According to LDA, a Mn dopant on a Cr site in WCr4Al [F-43m, No. 216] (1-in-16 replacement) (remark: doubtful: it includes the strain energy of another functional's geometry) has a ΔE_sub of -0.16 eV.
According to HSE06, the neutral Li interstitial in CaMg6ZnO8 [P4/mmm, No. 123] (32-atom simulation cell, with respect to the elemental phases) (remark: doubtful: it includes the strain energy of another functional's geometry) has an E_f of 4.00 eV.